Simulation summary

PBEsol run on K₂SeI₄ [I4/mmm], sheared by +3.38% between the [001] and [110] axes finished: computed lowest direct bandgap = 1.481 eV
PBEsol run on Ti₂WNbSi₄ [Pmm2] finished: electronic density of states near the Fermi level (within about 0.2 eV) = 0.519 states/eV per atom
PBEsol run on La₂BaSe₄ [Fd3̄m] finished: static dielectric constant κ = 13.3
PBEsol run on Al₄N₃P [P3m1] finished: c33 = 275.2 GPa, c44 = 63.26 GPa, Hill-averaged Poisson ratio = 0.294, calculated Vickers hardness (empirical relation) = 10.85 GPa, longitudinal acoustic velocity (polycrystalline average) = 9.051 km s⁻¹, aggregate shear-wave velocity VS = 4.886 km s⁻¹